Computed values

## AlN (space group P63mc), ordered alloy with Y on 1 of 6 Al sites, wurtzite structure, neutral Al5YN6 cell of symmetry P31m, in tension along [0001], other stresses relaxed
r2SCAN meta-GGA results
bond distance r_Al–N (bond with the largest elongation, ε_tensile = 0%): 1.907 Å
bond distance r_Al–N (bond with the largest elongation, ε_tensile = 1%): 1.917 Å
bond distance r_Al–N (bond with the largest elongation, ε_tensile = 2.5%): 1.934 Å
bond distance r_Al–N (bond with the largest elongation, ε_tensile = 5%): 1.969 Å
bond distance r_Al–N (bond with the largest elongation, ε_tensile = 7.5%): 2.012 Å
bond distance r_Al–N (bond with the largest elongation, ε_tensile = 10%): 2.068 Å